Calculated properties

With r²SCAN with semicore states, we obtain for an O atom (bonded to 1 In and 3 Zn at 2.03 to 2.33 Å) in amorphous InGaZnO<sub>4</sub> quenched at 3 K/ps (pristine structure from quench run 5) (remark: such values missed their lab check; a learned potential made the glass) a ¹⁷O quadrupolar coupling constant C_Q of -2.26 MHz.
With LAK ΔSCF on r²SCAN geometries, we obtain for a Ga atom (neighbours O at 1.86, 1.87, 1.89 and 1.91 Å; nearest metal Ga at 2.85 Å; 2.8 Å from the defect) at interstitial H (charge +1; as a hydroxyl; nearest metals Ga at 2.4 Å, Zn at 2.5 Å, Ga at 2.5 Å, Ga at 2.8 Å and In at 2.9 Å) in amorphous indium gallium zinc oxide with an atomic ratio of In:Ga:Zn = 2:2:1 (remark: not checked against measurements; a learned potential made the glass; includes a lasting rearrangement of the glass; without the cell's charged background, about 0.2 eV higher per unit of positive charge) a XPS chemical shift ΔE<sub>b</sub> of the Ga 2p level relative to its mean in the defect-free film of -0.10 eV.
With r²SCAN+rVV10, we obtain for H2 adsorbed on methylated amorphous SiO2 (a model of SiOCH), with 2.8 Si-CH3 and 1.4 OH per nm², carrying the product of C-H* + RuO4 → C-(RuO4·H)* (1.45 nm² cell) (remark: one patch of a glass that a learned potential made; the slab may have a lower form) a shortest adsorbate–surface H–Ru distance (H of the adsorbate, Ru of the surface) of 2.99 Å and a q<sub>Bader</sub> of the adsorbed molecule of 0.01 e.
With r²SCAN+rVV10, we obtain for the reaction Si-H* + ZrCl4 → Si-ZrCl3* + HCl (ligand exchange on a hydrogen-ended surface) on dimerized Si<sub>0.5</sub>Ge<sub>0.5</sub>(100)-2×1 with one H adsorbed at each end of every dimer (cell cross-section 1.22 nm² parallel to the surface) (remark: one random arrangement of the alloy) a zero-point energy correction to the activation energy from the adsorbed state of -0.06 eV, a difference in zero-point energy between the transition state and the separated reactants of -0.05 eV, a zero-point correction to E<sub>ads</sub> before reaction of 0.01 eV and a zero-point energy correction to the reaction energy from the separated reactants to the separated products of -0.04 eV.
With RPBE on rescaled r²SCAN geometries, we obtain for a free-standing (100) slab, 1.14 nm thick, of cubic Rh (elemental rhodium) (space group Fm-3m) (number of atomic layers N = 6) (remark: not checked against measurements) an excess energy with respect to bulk at 0 K of 0.324 eV per atom and an excess energy per unit nominal surface area at 0 K of 2.10 J/m².
With ωB97X-D3(BJ), we obtain for gaseous In(NH2)3⁺ (doublet, cation of: triamidoindium) a length of the shortest bond between central In and ligand N of 1.957 Å, a longest In–N distance from the central atom to a ligand of 2.301 Å, a narrowest N–In–N angle of 99 degrees and a maximum N-In-N angle of 157 degrees.
With r²SCAN-D4//PBE0-D3(BJ), we obtain for gaseous FeI3 an energy of the broken-symmetry quartet relative to the sextet of 77.1 kJ/mol.
Calculations on the aqueous cleavage of the Si-Si bond of SiH2(SiH3)-SiH3 (a cluster model of silicon) by HO2⁻ (keeping its O-O bond) (3 further explicit waters, etchant at 1 mol/L, associative path) with PBE0-D3(BJ)/SMD//B3LYP-D4 (remark: this method missed its lab check; rough, as its top isn't a saddle) yield a Gibbs free energy barrier at 25 °C (largest rise from the reactants or any preceding minimum) of 73.8 kJ mol⁻¹ and a log10 of the Eyring rate constant per bond (s⁻¹) at 25 °C and 1 M etchant of -0.1.
With rev-vdW-DF2//r²SCAN+rVV10, we obtain for a neutral P atom on Si's site in H-terminated Si(001)-(2×1) under +1.5% biaxial strain (cell cross-section 2.44 nm² parallel to the surface) (remark: r2SCAN+rVV10 missed its lab check) a segregation energy from layer 9 to layer 6, negative if favorable of -0.02 eV and a segregation energy from the ninth atomic layer to the top atomic layer, with that site's H gone to the gas as ½ H2 (negative if favourable) of -0.65 eV.
With HSE06 + Boltzmann transport with a constant mean free path, we obtain for orthorhombic tantalum boride Ta<sub>5</sub>B<sub>6</sub> (space group Cmmm) (structure optimized with r2SCAN, axes chosen so that b > c > a) (remark: not checked against measurements) a transverse ordinary magnetoresistance Δρ/ρ<sub>0</sub> (three-axis mean, B × mean free path = 100 T·nm) of 1.9 %, a transverse ordinary magnetoresistance Δρ/ρ<sub>0</sub> (three-axis mean, B × mean free path = 1000 T·nm) of 52 %, an orbital Δρ<sub>∥</sub>/ρ<sub>0</sub> averaged over three axes at Bℓ = 100 T·nm of 0.67 % and an orbital Δρ<sub>∥</sub>/ρ<sub>0</sub> averaged over three axes at Bℓ = 1000 T·nm of 13 %.
With PBE0-D3(BJ) on r²SCAN+rVV10 geometries, we obtain for the reaction Si-N + HBr → Si-Br + H-N of one molecule with one Si-N bond in hydrogenated amorphous silicon carbonitride (a-SiCN:H, 39 at.% H, Si<sub>36</sub>N<sub>22</sub>C<sub>28</sub>H<sub>54</sub> cell) (single site chosen for a low-energy product: bond length 1.79 Å, Si under attack bound to 4 N, departing N bound to 3 Si with angles of 112° and 127° to that bond) (remark: the same calculation in r2SCAN+rVV10 missed its lab check on reaction energies; the glass is a bond-switching model) an energy of reaction from the separated gas molecule and glass, negative when energetically favored of -1.72 eV.
With a collision-limit estimate on ωB97M-V//PBE0-D3(BJ), we obtain for the gas-phase reaction MoO2Cl2(py) → MoO2Cl2 + pyridine (py: pyridine) (remark: not checked against measurements) a log10 k<sub>∞</sub> (s⁻¹), upper bound, 200 °C of 10.4, a log10 k<sub>∞</sub> (s⁻¹), upper bound, 300 °C of 11.8 and a log10 k<sub>∞</sub> (s⁻¹), upper bound, 400 °C of 12.8.
Calculations on the point defect Y<sub>Si</sub> in diamond cubic elemental silicon (space group Fd-3m) (net spin moment: 0 μB for charge +1, 1 μB for charge 0) with HISS yield a generalised configuration coordinate offset ΔQ between the +1 and 0 charge states of 7.44 amu^½ Å and a maximum atomic displacement between charge states +1 and 0 of 0.64 Å.
Calculations on the H_i-N_i defect pair in cubic Mo (molybdenum) (space group Im-3m) (108-site supercell, pair separation 3.89 Å, 1 common host neighbor, H coordinated by 4 Mo and N by 6 Mo) with DFT-r2SCAN (remark: not checked against measurements; the interaction reaches far, so further shells and periodic images may matter) yield an E<sub>b</sub> (positive if bound) of 0.094 eV.
Calculations on an S atom (bonded to H and C, and to Cu of the surface) of intact adsorbed BuSH on bare Cu(111) slab (at a coverage of 1.14/nm²) with RPBE ΔSCF on r²SCAN+rVV10 geometries (remark: not checked against measurements) yield a core-level S 2p3/2 binding-energy shift (relative to S bonded to H and C in gaseous BuSH, after adding the adsorbate-free surface's work function) of -0.79 eV.
With PBEsol + SOC + Boltzmann transport, we obtain for single O atom adsorbed on the fcc Ir(110) surface in each periodic cell (surface cell area 125 Å²) (remark: the same calculation in r2SCAN missed its lab check) a complement of the specularity parameter, 1 - p (0 for specular scattering) of 0.555, a ⟨Δρ·d⟩ per surface, average over current directions, thick film of 4.08 μΩ cm nm, an excess resistivity × film thickness per surface, thick-film limit, for current flow along [1-10] of 3.32 μΩ cm nm, an excess resistivity × film thickness per surface, thick-film limit, for current flow along [001] of 4.83 μΩ cm nm, a diffuse electron scattering cross section per defect of 14.9 Å² and a defect-induced increase in the resistivity-thickness product, scaled to a defect density of 1 nm⁻² of 1.09 μΩ cm nm.
With r²SCAN+rVV10, we obtain for o-HfO<sub>2</sub> (Pca2₁, polar) (film constrained in plane to the (001) net of the polar phase, biaxially strained by +2%, in its own energetically favored orientation) an effective coordination number of hafnium of 6.7, an average bond length l<sub>av</sub> of Hf of 2.140 Å, an effective coordination number of oxygen of 3.4 and an average bond length l<sub>av</sub> of O of 2.140 Å.
With scalar-relativistic Hartree-Fock, we obtain for the isolated neutral V–Cs diatomic system (collision: head-on, energy: CM frame, electronic state: lowest found) (remark: not checked against measurements) a minimum interatomic separation R<sub>min</sub> in a collision at 3 eV of 2.313 Å, a minimum interatomic separation R<sub>min</sub> in a collision at 10 eV of 1.845 Å, a minimum interatomic separation R<sub>min</sub> in a collision at 30 eV of 1.499 Å, a minimum interatomic separation R<sub>min</sub> in a collision at 100 eV of 1.160 Å, a minimum interatomic separation R<sub>min</sub> in a collision at 300 eV of 0.884 Å and a minimum interatomic separation R<sub>min</sub> in a collision at 1000 eV of 0.619 Å.
Calculations on the intrinsic stacking fault (ISF) on (111) in cubic SiC (carborundum) (space group F-43m) with PBEsol on r²SCAN geometries yield an electron potential-energy step across the fault, towards the cation face of 0.243 eV.
With DFT-r2SCAN, we obtain for Al at the (20-21)[1-210] symmetric tilt grain boundary in hcp Ru (substituting for Ru 2.2 Å from the boundary plane, one solute atom per 0.72 nm²) (remark: this method missed its lab check) an E<sub>seg</sub> vs. substitutional solute in bulk Ru (E<sub>seg</sub> < 0: segregation favored) of -0.25 eV.
With transition-state theory on r²SCAN+rVV10, we obtain for phenol adsorbed on W(110) (clean surface) (1.13 nm² supercell, gas pressure 10 Pa) a log10 θ<sub>eq</sub> of the intact molecule at 250 °C, neglecting reactions of 0.0.
With r²SCAN + SOC + Boltzmann transport with a constant mean free path, we obtain for C14 ScRu<sub>2</sub> (cell and coordinates from the r²SCAN meta-GGA) (remark: not checked against measurements) a transverse ordinary magnetoresistance Δρ/ρ<sub>0</sub> (three-axis mean, B × mean free path = 100 T·nm) of 1.5 %, a transverse ordinary magnetoresistance Δρ/ρ<sub>0</sub> (three-axis mean, B × mean free path = 1000 T·nm) of 49 %, an orbital Δρ<sub>∥</sub>/ρ<sub>0</sub> averaged over three axes at Bℓ = 100 T·nm of 0.61 % and an orbital Δρ<sub>∥</sub>/ρ<sub>0</sub> averaged over three axes at Bℓ = 1000 T·nm of 15 %.
With ωB97M-V//ωB97X-D3(BJ), we obtain for gaseous IrI4 (name: iridium tetraiodide) (remark: not checked against measurements; spin-contaminated) a vertical ionization energy of 8.45 eV.
Calculations on the Ge(SiH<sub>3</sub>)<sub>2</sub>F-H + H<sub>2</sub>O<sub>2</sub> reaction (aqueous Ge-H oxidation, cluster model of SiGe) (extra explicit H2O: 3, etchant: 1 M, path: alternative to the lowest found, mechanism: one-step oxidation) with ωB97M-V/C-PCM//B3LYP-D4 (remark: this method missed its lab check; probably too high, as this functional overestimates saddles with a long O-O bond; ωB97M-V's barriers for Ge and SiGe are far above those from measured etch rates) yield a Gibbs free energy barrier at 25 °C (largest rise from the reactants or any preceding minimum) of 163.1 kJ mol⁻¹.
With PBE0-D3(BJ)//ωB97X-D3(BJ), we obtain for the GeI<sub>3</sub> + F⁻ channel of DEA to gaseous GeFI<sub>3</sub> (remark: not checked against measurements) a thermochemical threshold E<sub>th</sub>(0 K) of 1.37 eV.
Calculations on orthorhombic ruthenium antimonide RuSb (space group Pnma) with TASK (remark: not checked against measurements) yield a resistivity–mean free path product for transport along a, constant-λ approximation of 15.9 ×10⁻¹⁶ Ω m², a (ρ₀λ)_b, constant mean free path of 9.12 ×10⁻¹⁶ Ω m², a ρ₀λ product along c (constant mean free path approximation) of 13.9 ×10⁻¹⁶ Ω m² and a directionally averaged resistivity–mean free path product, constant-λ approximation of 12.3 ×10⁻¹⁶ Ω m².
With r²SCAN with HSE06 band edges, we obtain for the point defect Mo<sub>Ge</sub> in hexagonal germanium(IV) oxide (best-case growth conditions for incorporation, μ_Mo = -1.06 eV and μ_Ge = 0 eV with the elemental standard states as zero) (remark: not checked against measurements) a formation energy in the +2 charge state with the Fermi level at the valence band maximum of -4.84 eV, a formation energy in the +1 charge state with the Fermi level at the valence band maximum of -1.96 eV, a formation energy in the 0 charge state with the Fermi level at the valence band maximum of 2.15 eV and a defect formation energy at mid-gap of 0.65 eV.
Calculations on V_O with added H near the a-Al<sub>2</sub>O<sub>3</sub>/a-SiO<sub>2</sub> interface (a-Al<sub>2</sub>O<sub>3</sub> side of interface 1, d = 1.2 Å) with DFT-r2SCAN (remark: one site in one model; a nearby site is lower; a lower state of another sort isn't counted; includes a wider rearrangement of the stack; a lower structure may be missing; the passivant doesn't stay bonded at the defect; not checked against measurements) yield a binding energy of H relative to interstitial H at 2.1 Å into the amorphous Al<sub>2</sub>O<sub>3</sub>, positive for bound, E<sub>F</sub> at the a-Al<sub>2</sub>O<sub>3</sub> VBM of -0.23 eV.
Calculations on Ag on N's site in HfN (space group Fm-3m) with optB86b-vdW on r²SCAN geometries (remark: not checked against measurements) yield an Ag impurity formation energy, referenced to bulk Ag and N<sub>2</sub> of 8.69 eV.
Calculations on SiF<sub>2</sub>CH<sub>3</sub>(a) → CH<sub>3</sub>(a) + SiF<sub>2</sub>(a) at the Si-terminated Mo<sub>5</sub>Si<sub>3</sub>(110) surface with RPBE//rev-vdW-DF2 (remark: not checked against measurements) yield a ΔE<sub>r</sub> (each adsorbed species calculated separately) of 0.03 eV.
Calculations on Y-substituted polar orthorhombic ZrO<sub>2</sub> with Y on 6.25% of cation sites and 1.56% of the O sites vacant to compensate it (zero stress, single Zr<sub>30</sub>Y<sub>2</sub>O<sub>63</sub> SQS, single domain, axis 1 ∥ long axis, axis 3 ∥ P (fluorite reference)) with r²SCAN+rVV10 (remark: not checked against measurements) yield a d<sub>33</sub> of -2.6 pm/V, a d<sub>31</sub> of -1.3 pm/V, a d<sub>32</sub> of -3.4 pm/V, a d<sub>15</sub> of -2.3 pm/V, a d<sub>24</sub> of 8.7 pm/V and an effective piezoelectric coefficient d33,f of a clamped film along c of -4.12 pm/V.
With PBE0-D3(BJ)//ωB97X-D3(BJ), we obtain for the gas-phase dissociative ionization e⁻ + PtMe2(cod) → PtMe(cod)⁺ + CH3 + 2 e⁻ (cod: 1,5-cyclooctadiene) (remark: not checked against measurements) a thermochemical threshold E<sub>th</sub>(0 K) of 8.84 eV.